rev-vdW-DF2 run on adlayer of dmpd on Ru(0001), 1.59 nm² cell, dmpd: 2,4-dimethylpentadienyl (remark: not checked against measurements) finished: average formation energy per adsorbed species at 0.6 per square nanometre, relative to CH₄ and H₂ in the gas phase = 3.91 eV, average formation energy per adsorbed species at 1.3 per square nanometre, relative to CH₄ and H₂ in the gas phase = 4.10 eV, average formation energy per adsorbed species at 1.9 per square nanometre, relative to CH₄ and H₂ in the gas phase = 4.20 eV, average formation energy per adsorbed species at 2.5 per square nanometre, relative to CH₄ and H₂ in the gas phase = 4.62 eV, average formation energy per adsorbed species at 3.8 per square nanometre, relative to CH₄ and H₂ in the gas phase = 5.72 eV
r2SCAN+rVV10//rev-vdW-DF2 run on F overlayer of adatoms on Al-terminated Al₃Ti(110), slab cell with a surface area of 1.4 nm² (remark: not checked against measurements; the surface itself rearranges; may be far too high, as forms that rebuild the surface were set aside) finished: average formation energy per adsorbed species at 15.0 per square nanometre, relative to F₂ in the gas phase = -4.67 eV, average formation energy per adsorbed species at 18.6 per square nanometre, relative to F₂ in the gas phase = -4.62 eV
r2SCAN+rVV10//rev-vdW-DF2 run on adsorbed CH on the Hf/N-terminated (100) surface of HfN, slab cell with a surface area of 1.03 nm² (remark: not checked against measurements; the program warned about an electronic state) finished: average formation energy per adsorbed species at 1.0 per square nanometre, relative to CH₄ and H₂ in the gas phase = 2.09 eV, average formation energy per adsorbed species at 5.8 per square nanometre, relative to CH₄ and H₂ in the gas phase = 1.93 eV, average formation energy per adsorbed species at 7.8 per square nanometre, relative to CH₄ and H₂ in the gas phase = 1.91 eV, average formation energy per adsorbed species at 8.8 per square nanometre, relative to CH₄ and H₂ in the gas phase = 1.98 eV, average formation energy per adsorbed species at 9.7 per square nanometre, relative to CH₄ and H₂ in the gas phase = 2.10 eV
optB88-vdW//rev-vdW-DF2 run on NH₂/δ-Ni₂Si(100), Ni-terminated surface (lattice constants c > a > b), slab cell with a surface area of 1.05 nm² (remark: not checked against measurements; the surface itself rearranges; may be far too high, as forms that rebuild the surface were set aside) finished: average formation energy per adsorbed species at 13.4 per square nanometre, relative to NH₃ and H₂ in the gas phase = -0.02 eV